Computed values

4H-SiC, Be-on-C substitution, 4H polytype, charge -1, C1 but nearly C3v symmetry, atom: the defect's Be, with 4 Si as neighbours by r²SCAN -> single-atom spring constant k_max along the stiffest direction with all other atoms clamped 22.1 eV/Å², second-largest eigenvalue of the single-atom Hessian (all other atoms frozen) 19.8 eV/Å², minimum principal value of the onsite force-constant tensor Φii (all other atoms clamped) 14.6 eV/Å²
rhombohedral AlLaO₃ (space group R-3c), Mg–H defect pair (Mg_Al–Hᵢ), charge 0, C1 symmetry, atom: the defect's Mg, with 1 H and 6 O as neighbours by r²SCAN (remark: may depend on the cell's size and k-points) -> single-atom spring constant k_max along the stiffest direction with all other atoms clamped 20.6 eV/Å², second-largest eigenvalue of the single-atom Hessian (all other atoms frozen) 16.6 eV/Å², minimum principal value of the onsite force-constant tensor Φii (all other atoms clamped) 15.4 eV/Å²
2H-AlN, C–vacancy defect pair (C_N–V_N), charge +3, Cs symmetry, atom: the defect's C, with 4 Al as neighbours by r²SCAN -> single-atom spring constant k_max along the stiffest direction with all other atoms clamped 27.4 eV/Å², second-largest eigenvalue of the single-atom Hessian (all other atoms frozen) 14.2 eV/Å², minimum principal value of the onsite force-constant tensor Φii (all other atoms clamped) 9.98 eV/Å²
zinc-blende GaAs (space group F-43m), B on Ga's site next to interstitial H, charge +1, Cs symmetry, atom: the defect's B, with 4 As as neighbours by r²SCAN (remark: the structure may be metastable in r2SCAN) -> single-atom spring constant k_max along the stiffest direction with all other atoms clamped 10.6 eV/Å², second-largest eigenvalue of the single-atom Hessian (all other atoms frozen) 10.2 eV/Å², minimum principal value of the onsite force-constant tensor Φii (all other atoms clamped) 9.22 eV/Å²